Simulation summary

We ran DD-PBE0 on HSE06 geometries on Al-site Ir (Ir_Al) in corundum (alumina) (charge -3, spin 1/2, about C1 symmetry, nucleus: Ir with 3 O at 1.98 to 2.25 Å, part of the defect and with the most spin) (remark: transition-metal guests' couplings missed their lab check; this charge is never the stable one; the orbital term is left out, and may be large; the isotropic part lacks core polarization) and found that its anisotropic ¹⁹³Ir hyperfine constant b (A∥ = a + 2b) is -14.7 MHz.
When Zn-site Ir (Ir_Zn) in wurtzite zinc oxide (charge +2, spin 1/2, about Cs symmetry, nucleus: Ir with 5 O at 1.92 to 2.07 Å, part of the defect and with the most spin) is calculated with DD-PBE0 on HSE06 geometries (remark: transition-metal guests' couplings missed their lab check; sensitive to the k-mesh; rough, as it's sensitive to the k-mesh; the orbital term is left out, and may be large; the isotropic part lacks core polarization), the anisotropic ¹⁹³Ir hyperfine constant b (A∥ = a + 2b) is -23.0 MHz.
We ran r2SCAN on HSE06 geometries on the Ir interstitial (Ir_i) in β-silicon nitride [P63/m, no. 176] (charge +1, spin 1, about S6 symmetry, nucleus: Ir with 6 N at 2.46 Å and 6 Si at 2.81 Å, part of the defect and with the most spin) (remark: transition-metal guests' couplings missed their lab check; the orbital term is left out, and may be large; the isotropic part lacks core polarization; in a test radical the isotropic part was over 25% off the all-electron value) and found that its anisotropic ¹⁹³Ir hyperfine constant b (A∥ = a + 2b) is -6.32 MHz.